{"compound": "α-cristobalite SiO2(101) with 2.4 OSiMe3 and 2.4 OH per nm²", "system": "B atom (bonded to 3 Cl, and to O of the surface) of intact adsorbed BCl3, coverage 0.61 per nm²", "method": "r2SCAN ΔSCF on r2SCAN+rVV10 geometries", "remark": "its lab check passed, but had no case like this; one of several forms of this termination; at best metastable, as a reacted form is lower", "core-level B 1s binding energy (from the vacuum level of the adsorbate-free surface, calibrated to one measured line) [eV]": 198.36}
{"compound": "bare Ru(0001)", "system": "B atom (bonded to 3 H, and to 3 Ru of the surface) of intact adsorbed BH3, coverage 0.99 per nm²", "method": "PBEsol ΔSCF on r2SCAN+rVV10 geometries", "remark": "its lab check passed, but had no case like this", "core-level B 1s binding energy (from the Fermi level, calibrated to one measured line) [eV]": 189.02}
{"compound": "hydroxylated (-111) surface of monoclinic HfO2 with 2.3 terminal and 2.3 bridging OH groups per nm²", "system": "B atom (bonded to 3 Cl, and to O of the surface) of intact adsorbed BCl3, coverage = 0.76/nm2", "method": "HSE06 ΔSCF on r2SCAN+rVV10 geometries", "remark": "its lab check passed, but had no case like this; a bond of the surface opens", "core-level B 1s binding energy (from the vacuum level of the adsorbate-free surface, calibrated to one measured line) [eV]": 197.84}
{"compound": "clean Mo(110) surface", "system": "B atom (in BCl; bonded to Cl, and to 4 Mo of the surface) of reacted BCl3 (split into BCl (on Mo) and 2 × Cl (on Mo)), coverage = 0.89/nm2", "method": "RPBE ΔSCF on r2SCAN+rVV10 geometries", "remark": "its lab check passed, but had no case like this; other products may be lower", "core-level B 1s binding energy (from the Fermi level, calibrated to one measured line) [eV]": 188.81}